Computed values

When Au incorporated on the Hg sublattice (Au(Hg)) in Pt3Hg (space group No. 221) (1 in 8) is calculated with DFT-PBEsol, the substitutional energy is 0.1 eV.
When Ga2Al3P2As3 (space group Imm2) is calculated with PET-OMat-S+D3(BJ) (machine-learned potential), the formation energy per atom is -0.4 eV per atom.
We ran MACE-MPA-0+D3(BJ) (machine-learned potential) on Se8S (space group No. 1) (remark: doubtful: it relaxed to a cell whose proportions differ from the given one's by over 8%) and found that its formation energy per atom is 0.0 eV per atom.
We ran MACE-MPA-0+D3(BJ) (machine-learned potential) on ordered HfSn0.5Ge0.5O4 (space group No. 6) and found that its formation energy per atom is -2.7 eV per atom.
In the lab, BN (cubic, F-43m) shows an electron affinity of -0.3 eV. When a two-dimensional (2D) nanosheet of boron nitride (BN) (space group No. 187) (3 layers) is calculated with rev-vdW-DF2, the EA is 1.5 eV.
We ran DFT-PBEsol on the (10-10) surface of TaMoN2 (space group P-3m1) (9.9 Å film) and found that its γ_surf is 2.3 J m-2.
When N incorporated on the S sublattice (N(S)) (site 3 of 3) in TaMoS3Te (space group No. 156) (1 in 12) is calculated with r2SCAN+D3(BJ) (remark: doubtful), the D(E) averaged from about 0.4 eV below to about 0.4 eV above EF is 0.366 states/eV per atom.
When a (11-20) slab of ScCu2InO4 (space group No. 164) (8.1 Å film) is calculated with DFT (LDA), the mean nearest-neighbour distance is 1.862 angstrom, the film thickness (nucleus to nucleus) is 6.534 angstrom and the separation of the closest pair of atoms is 1.785 angstrom.
When a neutral vacancy on the O sublattice (V(O)) (next to 3 Ga and 1 Mg) in inverse spinel magnesium gallate (space group No. 74) (28-atom cell) is calculated with optB86b-vdW, the theoretical largest gap near EF is 1.456 eV and the theoretical occupied-unoccupied gap is 1.456 eV.
We ran DFT-PBEsol on I incorporated on the Se sublattice (I(Se)) (6-fold site) in a sheet of Bi2Sb2As2Se2Te7 (1 in 4) (remark: doubtful) and found that its vacuum work function is 4.3 eV.
We ran DFT-PBEsol on KLaTi2O6 (space group No. 121) and found that its unit cell dimension a is 5.464 angstrom, its lattice constant c is 7.845 angstrom, its ρ is 5.242 g cm⁻³, its mean nearest-neighbour distance is 2.078 angstrom and its separation of the closest pair of atoms is 1.954 angstrom.
We ran DFT-PBE on a (10-10) slab of Y2CO (space group No. 166) (4.0 Å film) (remark: doubtful: it includes the strain energy of another functional's geometry) and found that its γ_surf is 1.8 J m-2.
We ran DFT-PBEsol on TiNbO4 (space group No. 113) and found that its ρ is 5.125 g cm⁻³, its mean nearest-neighbour distance is 1.986 angstrom, its unit cell dimension a is 4.720 angstrom, its lattice constant c is 5.956 angstrom and its average distance d_avg from Nb to the 6 nearest atoms is 2.006 angstrom.
When a (11-20) slab of ordered Mg0.5Zn0.5O (space group No. 156) (4.9 Å film) is calculated with optB86b-vdW (remark: doubtful: it includes the strain energy of another functional's geometry), the γ_surf is 1.4 J m-2.
When Si2CGe (space group No. 115) is calculated with PBE+D3(BJ), the D(E) averaged from about 0.2 eV below to about 0.2 eV above EF is 0.093 states/eV per atom.
When Al incorporated on the Ge sublattice (Al(Ge)) in ordered Ge0.5Si0.5O2 (space group No. 109) (1 in 6) is calculated with DFT-PBEsol, the unit cell dimension a is 6.090 angstrom, the lattice constant c is 5.566 angstrom, the average distance from the dopant site to its 6 nearest neighbors is 1.876 angstrom and the ΔV_atom/V_atom is -0.335 %.
We ran DFT-PBEsol on ordered KO3Br0.5Cl0.5 (space group No. 160) and found that its θD from elastic constants is 252.3 K.
We ran MACE-MPA-0 (machine-learned potential) on a (001) slab of IrRu2NiGe2 (space group No. 115) (18.7 Å film) and found that its γ_surf is 1.6 J m-2.
We ran DFT-PBE on a (110) slab of Ca3CdO4 (space group No. 123) (11.9 Å film) and found that its EA is 1.8 eV.
We ran DFT-PBE on a (100) slab of Ga3P2As (space group No. 119) (5.8 Å film) and found that its valence band maximum below the vacuum level is 5.2 eV.
When the (001) surface of MnWO4 (space group P2/c) (10.0 Å film) is calculated with hybrid DFT (HSE06), the theoretical bandgap energy is 2.7 eV.
When ordered In0.75Ga0.25Te0.375Se0.625 (space group No. 6) is calculated with r2SCAN+D3(BJ), the average distance d_avg from In to the 4 nearest atoms is 2.722 angstrom.
We ran DFT-PBEsol on Zn incorporated on the Cu sublattice (Zn(Cu)) in SrCu2As2 (space group No. 139) (1 in 10) and found that its D(E) averaged from about 0.4 eV below to about 0.4 eV above EF is 0.377 states/eV per atom.
We ran optB86b-vdW on a two-dimensional (2D) nanosheet of SnBiSbTe4 (space group No. 166) (2 layers) and found that its EA is 4.5 eV.